Relaxed structures from a DFT study of Mg on Ga's site at the Ga core of the Frank partial of vacancy type in GaAs (F-43m)

They can include metastable forms and reference structures, such as a clean host or a free molecule. Learned potentials proposed many of the starting structures, and made any amorphous part.

The defect in the dipole's cell (As308Ga307Mg, net moment 1 μB), relaxed in r2SCAN:
616
Lattice="21.3215 -21.2769 -1.8854 20.0624 21.2769 1.9412 0 0 16.0337" pbc="T T T"
As 23.969 -11.876 0.05
Ga 26.288 -11.044 0.027
As 26.29 -8.587 0.031
Ga 28.539 -7.623 0.001
As 33.073 -7.452 0.029
Ga 7.866 -6.641 0.044
As 28.519 -5.217 0.016
Ga 24 -4.547 0.035
As 7.916 -4.171 0.033
Ga 30.552 -3.87 0.032
As 35.289 -3.729 0.049
Ga 10.278 -3.617 -0.031
Ga 3.356 -2.957 0.031
As 24.063 -2.113 0.022
Ga 26.312 -1.226 -0.018
As 3.501 -0.472 0.043
As 37.724 -0.353 0.048
As 19.11 -18.341 0.092
Ga 21.496 -17.579 0.094
As 21.585 -15.117 0.073
Ga 23.941 -14.339 0.06
Ga 16.95 -14.096 0.078
As 17.002 -11.633 0.071
Ga 19.346 -10.948 0.065
Ga 12.429 -10.403 0.078
As 19.375 -8.499 0.062
As 12.444 -7.948 0.09
Ga 21.696 -7.756 0.051
Ga 14.812 -7.389 0.059
Ga 35.278 -6.256 0.053
As 21.702 -5.312 0.051
As 14.845 -4.958 0.061
Ga 17.19 -4.327 0.066
Ga 37.648 -2.848 0.054
As 17.24 -1.908 0.089
Ga 29.527 -1.693 0.073
Ga 19.552 -1.171 0.066
Ga 12.7 -0.593 0.096
Ga 14.957 2.119 0.217
As 12.602 1.739 0.874
Ga 9.473 7.57 1.787
As 7.362 6.184 1.939
As 14.094 7.657 1.924
As 9.532 10.031 1.877
Ga 11.685 11.334 1.912
Ga 27.461 -14.291 2.035
As 27.473 -11.788 2.04
Ga 29.684 -10.622 2.018
As 29.754 -8.154 2.033
Ga 25.141 -7.782 2.038
Ga 31.89 -6.793 2.038
As 25.133 -5.336 2.039
Ga 27.385 -4.414 2.003
As 31.917 -4.265 2.019
As 4.507 -3.836 2.033
Ga 6.895 -3.167 2.035
Ga 34.08 -2.907 2.046
As 27.614 -1.989 1.958
Ga 22.979 -1.248 2.04
As 7.175 -0.653 2.024
As 34.085 -0.288 2.038
Ga 4.816 0.317 2.022
As 22.998 1.177 2.046
Ga 25.313 1.941 2.038
As 4.972 2.819 2.011
As 32.171 3.5 2.012
Ga 7.378 3.607 2.019
Ga 34.553 4.042 2.022
As 25.31 4.35 2.024
As 18.54 4.524 2.044
Ga 27.658 4.915 2.024
Ga 20.829 5.302 2.026
As 34.658 6.526 2.013
As 27.729 7.351 2.007
As 20.848 7.741 1.993
Ga 30.105 7.863 2.01
Ga 23.163 8.477 1.997
Ga 16.339 8.585 1.963
As 30.124 10.321 2
As 23.189 10.921 1.983
As 16.309 11.027 1.951
Ga 25.529 11.601 1.99
Ga 18.615 11.866 1.965
As 25.564 14.05 1.979
As 18.639 14.322 1.956
Ga 20.979 15.104 1.967
As 21.048 17.564 1.959
As 22.683 -18.407 2.103
Ga 17.941 -17.488 2.095
As 25.12 -15.148 2.067
As 18.065 -15.01 2.082
Ga 20.425 -14.279 2.078
As 20.477 -11.816 2.068
As 13.547 -11.334 2.072
Ga 22.812 -11.051 2.056
Ga 15.898 -10.715 2.074
As 22.832 -8.595 2.053
As 15.92 -8.265 2.075
As 8.958 -7.567 2.056
Ga 18.267 -7.622 2.067
Ga 11.307 -6.964 2.065
As 18.291 -5.186 2.071
As 11.323 -4.48 2.071
Ga 20.604 -4.455 2.058
Ga 13.731 -4.114 2.067
As 20.676 -2.018 2.06
As 13.704 -1.718 2.076
Ga 16.081 -1.074 2.081
Ga 38.961 0.457 2.052
Ga 31.895 1.027 2.053
As 16.258 1.317 2.092
Ga 18.526 2.095 2.062
Ga 13.996 5.263 2.128
As 11.572 4.746 2.539
As 12.748 1.499 3.388
As 10.85 6.885 3.663
Ga 12.898 8.281 3.906
As 12.892 10.715 3.923
As 15.15 14.253 3.945
As 17.508 17.6 3.949
As 19.977 20.877 3.949
Ga 26.275 -11.043 4.045
As 26.279 -8.582 4.047
As 12.447 -7.937 4.046
Ga 28.506 -7.567 4.028
As 33.077 -7.462 4.042
As 28.498 -5.148 4.037
Ga 24.005 -4.557 4.049
Ga 30.63 -3.947 4.045
Ga 3.357 -2.96 4.029
Mg 29.287 -1.643 4.012
Ga 26.316 -1.238 4.043
As 3.506 -0.476 4.001
Ga 1.168 0.397 3.997
Ga 35.376 0.522 4.038
As 26.443 1.141 4.044
Ga 21.866 2.016 4.049
Ga 15.044 2.113 4.028
As 8.557 2.613 4.047
As 35.623 3.055 4.034
Ga 3.752 3.652 3.997
As 28.752 4.087 4.04
As 21.919 4.451 4.036
Ga 31.136 4.477 4.039
Ga 24.228 5.187 4.041
Ga 17.434 5.348 4.046
As 31.213 6.937 4.019
Ga 33.576 7.483 4.021
As 24.276 7.618 4.001
As 17.441 7.781 3.987
Ga 26.616 8.269 3.988
Ga 19.738 8.585 3.998
As 26.644 10.705 3.987
As 19.75 11.034 3.976
Ga 29.016 11.249 4.001
Ga 15.132 11.774 3.953
Ga 22.077 11.795 3.984
As 22.122 14.252 3.973
Ga 24.475 14.967 3.984
Ga 17.47 15.131 3.957
Ga 19.876 18.4 3.958
As 19.112 -18.342 4.104
Ga 21.497 -17.583 4.108
As 21.583 -15.12 4.086
Ga 23.938 -14.343 4.076
Ga 16.949 -14.102 4.084
As 23.96 -11.879 4.064
As 17.002 -11.638 4.076
Ga 19.347 -10.95 4.073
Ga 12.436 -10.392 4.061
As 19.376 -8.501 4.07
Ga 21.698 -7.76 4.06
Ga 14.811 -7.369 4.085
Ga 7.858 -6.637 4.06
Ga 35.279 -6.256 4.058
As 21.704 -5.315 4.061
As 14.836 -4.932 4.094
Ga 17.186 -4.324 4.077
As 7.901 -4.164 4.064
As 35.288 -3.728 4.05
Ga 37.647 -2.845 4.064
As 24.071 -2.122 4.053
As 17.241 -1.905 4.067
Ga 19.553 -1.165 4.056
Ga 12.708 -0.786 4.136
As 37.723 -0.35 4.055
Ga 8.249 0.112 4.149
As 30.657 0.448 4.055
As 19.565 1.265 4.091
As 15.172 4.506 4.088
Ga 10.268 -3.642 4.177
Ga 11.031 3.091 4.253
As 10.352 -1.223 4.816
Ga 28.709 1.777 4.779
Ga 9.56 7.328 5.787
As 9.599 9.879 5.833
As 7.35 6.147 5.901
As 13.995 7.526 5.939
Ga 11.687 11.313 5.925
Ga 27.495 -14.312 6.048
As 27.489 -11.805 6.037
Ga 29.713 -10.665 5.955
As 29.766 -8.183 6.002
Ga 31.89 -6.794 6.042
As 4.471 -3.851 6.043
Ga 4.668 0.338 6.031
Ga 31.973 0.905 6.045
As 22.96 1.167 6.046
Ga 25.247 1.905 6.032
As 4.955 2.821 6.001
As 32.172 3.435 6.044
Ga 7.378 3.6 6.019
Ga 34.54 4.034 6.041
As 25.35 4.335 6.025
Ga 27.684 5.042 6.017
Ga 20.813 5.291 6.041
As 34.656 6.519 6.028
As 27.716 7.443 6.009
As 20.86 7.734 5.998
Ga 30.109 7.883 6.016
Ga 16.251 8.517 5.98
Ga 23.173 8.478 6.002
As 30.132 10.336 6.008
As 23.191 10.92 5.989
As 16.284 10.981 5.962
Ga 25.535 11.582 5.997
Ga 18.594 11.844 5.975
As 25.563 14.036 5.991
As 18.629 14.307 5.964
Ga 20.972 15.096 5.973
As 21.046 17.558 5.963
As 22.695 -18.406 6.116
Ga 17.941 -17.488 6.106
As 25.138 -15.149 6.076
As 18.061 -15.009 6.092
Ga 20.42 -14.278 6.088
As 20.475 -11.815 6.079
As 13.536 -11.314 6.079
Ga 22.808 -11.048 6.068
Ga 15.896 -10.728 6.08
As 22.831 -8.592 6.066
As 15.922 -8.284 6.077
Ga 25.138 -7.777 6.054
As 8.972 -7.574 6.062
Ga 18.265 -7.628 6.076
Ga 11.357 -7.092 6.078
As 25.134 -5.331 6.056
As 18.287 -5.193 6.078
As 11.409 -4.664 6.084
Ga 20.6 -4.461 6.067
Ga 27.385 -4.405 6.068
As 31.919 -4.265 6.07
Ga 13.744 -4.01 6.101
Ga 6.837 -3.167 6.065
Ga 34.097 -2.927 6.06
As 20.649 -2.026 6.069
As 27.641 -1.984 6.112
As 13.854 -1.566 6.143
Ga 22.957 -1.259 6.062
Ga 16.203 -1.032 6.088
As 6.925 -0.637 6.085
As 34.155 -0.321 6.059
Ga 38.969 0.454 6.062
As 16.059 1.371 6.134
Ga 18.392 2.11 6.08
As 18.511 4.536 6.07
Ga 13.9 5.077 6.074
As 12.109 3.435 6.387
As 10.382 -1.187 7.342
Ga 28.635 1.814 7.259
As 10.707 6.866 7.843
Ga 12.832 8.205 7.936
As 12.876 10.667 7.935
Ga 26.288 -11.044 8.047
Ga 28.538 -7.623 8.031
As 28.518 -5.218 8.044
As 7.916 -4.17 8.049
Ga 10.279 -3.617 7.986
Ga 3.356 -2.957 8.048
Ga 29.534 -1.698 8.019
Ga 8.335 0.207 7.964
Ga 1.166 0.398 8.037
As 30.556 0.489 8.031
As 26.413 1.153 8.034
As 8.588 2.822 8.047
As 35.626 3.048 8.044
Ga 3.772 3.652 8.006
As 28.743 4.11 8.009
As 21.927 4.449 8.039
Ga 31.13 4.488 8.025
Ga 24.233 5.187 8.012
As 31.211 6.944 8.023
Ga 33.572 7.497 8.026
As 24.274 7.617 8.011
As 17.449 7.781 7.981
Ga 26.615 8.264 8.029
Ga 19.744 8.583 7.991
As 26.641 10.7 8.011
As 19.751 11.031 7.981
Ga 29.011 11.247 8.011
Ga 15.113 11.76 7.957
Ga 22.076 11.791 7.99
As 15.144 14.247 7.952
As 22.113 14.246 7.981
Ga 24.462 14.956 7.988
Ga 17.467 15.129 7.964
As 17.51 17.601 7.958
Ga 19.883 18.403 7.966
As 20.002 20.88 7.958
As 19.112 -18.342 8.111
Ga 21.497 -17.58 8.113
As 21.585 -15.117 8.091
Ga 23.941 -14.339 8.078
Ga 16.945 -14.102 8.095
As 23.969 -11.876 8.068
As 16.999 -11.637 8.088
Ga 19.344 -10.95 8.083
Ga 12.429 -10.403 8.096
As 26.29 -8.587 8.051
As 19.375 -8.501 8.08
As 12.444 -7.948 8.107
Ga 21.696 -7.757 8.071
As 33.074 -7.454 8.053
Ga 14.812 -7.389 8.077
Ga 7.865 -6.64 8.06
Ga 35.279 -6.256 8.068
As 21.702 -5.312 8.072
As 14.845 -4.958 8.079
Ga 24.001 -4.547 8.063
Ga 17.19 -4.327 8.084
Ga 30.554 -3.877 8.056
As 35.29 -3.73 8.072
Ga 37.649 -2.849 8.077
As 24.068 -2.112 8.07
As 17.241 -1.908 8.107
Ga 19.553 -1.171 8.087
Ga 26.318 -1.226 8.069
Ga 12.701 -0.593 8.111
As 3.501 -0.472 8.061
As 37.726 -0.353 8.071
Ga 35.38 0.517 8.069
As 19.574 1.259 8.051
Ga 21.874 2.015 8.052
As 15.114 4.523 8.117
Ga 17.39 5.351 8.078
Ga 14.958 2.119 8.233
Ga 10.732 4.358 8.163
As 12.603 1.739 8.886
Ga 9.473 7.571 9.802
As 14.094 7.658 9.941
As 9.532 10.031 9.89
Ga 11.686 11.333 9.93
Ga 29.689 -10.626 10.034
Ga 27.41 -4.386 10.043
As 4.508 -3.837 10.05
As 27.726 -1.955 10.042
As 7.176 -0.653 10.041
Ga 4.817 0.317 10.039
Ga 31.875 0.986 10.049
Ga 25.304 1.955 10.044
As 4.972 2.819 10.028
As 32.159 3.472 10.041
Ga 7.378 3.607 10.035
Ga 34.543 4.03 10.043
As 25.304 4.361 10.039
Ga 27.652 4.92 10.032
Ga 20.829 5.303 10.04
As 7.362 6.184 9.956
As 34.651 6.517 10.031
As 27.728 7.355 10.021
As 20.848 7.742 10.008
Ga 30.104 7.866 10.027
Ga 23.163 8.478 10.011
Ga 16.34 8.585 9.979
As 30.123 10.323 10.018
As 23.189 10.922 9.998
As 16.309 11.027 9.967
Ga 25.53 11.601 10.004
Ga 18.615 11.866 9.981
As 25.564 14.049 9.994
As 18.639 14.322 9.972
Ga 20.98 15.103 9.984
As 21.048 17.563 9.977
As 22.685 -18.407 10.121
Ga 17.94 -17.49 10.113
As 25.121 -15.148 10.085
As 18.063 -15.011 10.099
Ga 20.424 -14.278 10.096
Ga 27.462 -14.291 10.052
As 20.479 -11.814 10.086
As 27.475 -11.79 10.058
As 13.545 -11.336 10.089
Ga 22.814 -11.046 10.074
Ga 15.897 -10.716 10.092
As 22.84 -8.588 10.071
As 15.919 -8.266 10.092
As 29.765 -8.164 10.051
Ga 25.149 -7.768 10.058
As 8.958 -7.566 10.072
Ga 18.266 -7.623 10.085
Ga 11.307 -6.963 10.082
Ga 31.894 -6.779 10.059
As 25.151 -5.317 10.059
As 18.29 -5.186 10.089
As 11.323 -4.479 10.087
Ga 20.603 -4.454 10.079
As 31.891 -4.268 10.059
Ga 13.73 -4.113 10.083
Ga 6.896 -3.166 10.052
Ga 34.061 -2.927 10.066
As 20.673 -2.017 10.084
As 13.701 -1.717 10.091
Ga 22.975 -1.248 10.074
Ga 16.077 -1.074 10.096
As 34.075 -0.303 10.06
Ga 38.961 0.455 10.073
As 22.993 1.179 10.061
As 16.259 1.317 10.108
Ga 18.526 2.096 10.076
As 18.54 4.525 10.059
Ga 13.997 5.264 10.144
As 11.572 4.748 10.554
As 12.748 1.5 11.402
As 10.85 6.886 11.678
Ga 12.898 8.28 11.923
As 12.893 10.714 11.941
Ga 28.514 -7.584 12.044
Ga 3.358 -2.961 12.046
Ga 29.534 -1.696 12.033
As 3.508 -0.477 12.018
Ga 1.17 0.396 12.014
Ga 15.045 2.114 12.044
Ga 3.753 3.651 12.014
As 31.211 6.935 12.036
Ga 33.574 7.48 12.038
As 24.273 7.623 12.017
As 17.441 7.781 12.004
Ga 26.614 8.272 12.003
Ga 19.738 8.585 12.014
As 26.643 10.707 12.003
As 19.751 11.034 11.992
Ga 29.016 11.252 12.018
Ga 15.133 11.774 11.969
Ga 22.078 11.795 12
As 15.15 14.252 11.961
As 22.122 14.252 11.99
Ga 24.476 14.966 12
Ga 17.47 15.13 11.975
As 17.509 17.598 11.969
Ga 19.877 18.399 11.977
As 19.977 20.876 11.969
As 19.113 -18.343 12.119
Ga 21.498 -17.583 12.124
As 21.583 -15.119 12.102
Ga 23.939 -14.342 12.092
Ga 16.944 -14.107 12.101
As 23.962 -11.878 12.08
As 17 -11.641 12.093
Ga 19.346 -10.95 12.09
Ga 26.276 -11.041 12.062
Ga 12.435 -10.391 12.077
As 26.283 -8.582 12.063
As 19.378 -8.5 12.087
As 12.446 -7.937 12.062
Ga 21.701 -7.756 12.077
As 33.077 -7.464 12.06
Ga 14.81 -7.369 12.102
Ga 7.858 -6.636 12.077
Ga 35.278 -6.26 12.075
As 21.71 -5.311 12.078
As 28.499 -5.186 12.054
As 14.835 -4.932 12.111
Ga 24.011 -4.545 12.065
Ga 17.184 -4.324 12.093
As 7.9 -4.163 12.081
Ga 30.552 -3.875 12.059
As 35.283 -3.734 12.068
Ga 37.643 -2.848 12.081
As 24.1 -2.111 12.069
As 17.233 -1.905 12.083
Ga 19.541 -1.163 12.072
Ga 26.369 -1.232 12.06
As 37.715 -0.352 12.073
As 30.539 0.495 12.062
Ga 35.364 0.516 12.057
As 26.402 1.149 12.06
As 19.561 1.267 12.107
Ga 21.862 2.021 12.063
As 8.557 2.614 12.063
As 35.621 3.047 12.051
As 28.739 4.113 12.059
As 15.173 4.507 12.104
As 21.916 4.454 12.053
Ga 31.127 4.475 12.057
Ga 24.223 5.194 12.058
Ga 17.435 5.348 12.062
Ga 10.268 -3.641 12.194
Ga 12.706 -0.785 12.152
Ga 8.249 0.112 12.165
Ga 11.031 3.092 12.267
As 10.352 -1.222 12.834
Ga 28.617 1.823 12.819
Ga 9.561 7.326 13.804
As 9.602 9.874 13.849
As 7.351 6.146 13.918
Ga 11.686 11.314 13.943
Ga 29.718 -10.67 13.973
As 29.778 -8.192 14.018
Ga 4.669 0.338 14.048
As 4.956 2.821 14.018
As 32.155 3.409 14.05
Ga 7.379 3.599 14.036
As 25.343 4.343 14.042
Ga 27.675 5.057 14.041
As 34.649 6.509 14.044
As 13.995 7.526 13.956
As 27.712 7.455 14.029
As 20.86 7.734 14.016
Ga 30.107 7.885 14.031
Ga 16.252 8.517 13.998
Ga 23.172 8.479 14.022
As 30.131 10.338 14.024
As 23.19 10.92 14.007
As 16.284 10.981 13.979
Ga 25.535 11.582 14.014
Ga 18.594 11.843 13.992
As 25.563 14.036 14.008
As 18.63 14.305 13.981
Ga 20.972 15.095 13.99
As 21.048 17.557 13.981
As 22.695 -18.406 14.132
Ga 17.941 -17.488 14.119
As 25.139 -15.149 14.093
As 18.062 -15.008 14.108
Ga 20.421 -14.276 14.103
Ga 27.496 -14.312 14.065
As 20.477 -11.813 14.095
As 27.49 -11.806 14.052
As 13.536 -11.314 14.095
Ga 22.811 -11.043 14.084
Ga 15.896 -10.729 14.096
As 22.839 -8.585 14.081
As 15.921 -8.284 14.093
Ga 25.147 -7.763 14.068
As 8.972 -7.574 14.079
Ga 18.264 -7.628 14.091
Ga 11.356 -7.092 14.095
Ga 31.891 -6.776 14.055
As 25.151 -5.313 14.07
As 18.286 -5.193 14.093
As 11.409 -4.664 14.101
Ga 20.598 -4.46 14.08
Ga 27.409 -4.378 14.062
As 31.889 -4.262 14.064
Ga 13.743 -4.009 14.118
As 4.471 -3.851 14.06
Ga 6.837 -3.167 14.082
Ga 34.075 -2.943 14.073
As 20.642 -2.025 14.077
As 27.743 -1.95 14.065
Ga 22.949 -1.258 14.059
Ga 16.199 -1.031 14.106
As 6.926 -0.637 14.102
As 34.132 -0.333 14.071
Ga 38.969 0.453 14.076
Ga 31.93 0.866 14.071
As 22.944 1.168 14.064
Ga 25.224 1.916 14.052
Ga 18.391 2.111 14.097
Ga 34.528 4.02 14.053
As 18.511 4.537 14.087
Ga 13.901 5.077 14.091
Ga 20.812 5.292 14.06
As 13.851 -1.565 14.161
As 16.058 1.372 14.151
As 12.109 3.437 14.401
Ga 28.621 1.819 15.293
As 10.382 -1.187 15.36
As 10.707 6.864 15.862
Ga 8.335 0.207 15.982
As 26.398 1.152 16.043
Ga 3.772 3.652 16.023
As 28.739 4.117 16.027
Ga 31.127 4.488 16.032
Ga 24.233 5.186 16.035
As 31.21 6.944 16.033
Ga 33.572 7.496 16.041
As 24.273 7.617 16.031
As 17.449 7.781 15.999
Ga 12.831 8.203 15.953
Ga 19.744 8.583 16.01
As 12.876 10.666 15.952
As 26.64 10.701 16.03
As 19.751 11.03 15.998
Ga 29.011 11.247 16.028
Ga 15.113 11.76 15.975
Ga 22.076 11.791 16.008
As 15.144 14.246 15.97
As 22.113 14.245 15.998
Ga 24.462 14.956 16.005
Ga 17.466 15.128 15.981
As 17.511 17.599 15.972
Ga 19.884 18.402 15.982
As 20.002 20.88 15.973
Ga 1.166 0.398 16.053
As 30.54 0.5 16.08
Ga 35.376 0.516 16.079
As 19.572 1.26 16.07
Ga 21.871 2.015 16.073
As 8.589 2.821 16.064
As 35.625 3.048 16.056
As 21.927 4.449 16.058
As 15.113 4.523 16.135
Ga 17.39 5.351 16.097
Ga 26.614 8.267 16.052
Ga 10.733 4.356 16.181
